Calculated properties

r2SCAN + Boltzmann transport (3- and 4-phonon and isotope scattering) predicts that rutile SnO₂ in No. 136 (averaged over crystallographic directions) (remark: not checked against measurements) has a κL (300 K, boundary MFP 20 nm) of 12.1 W m-1 K-1, a κL (300 K, boundary MFP 100 nm) of 23.8 W m-1 K-1 and a κL (300 K, boundary MFP 1000 nm) of 38.0 W m-1 K-1.